DFT results

* alpha-Co, substitutional iridium: RPBE local moment on the solute 0.5 μB, change in the total moment from the defect -1.1 μB
* Au in Fm3̄m, no. 225, substitutional molybdenum: RPBE local moment on the solute 2.2 μB, change in the total moment from the defect 3.1 μB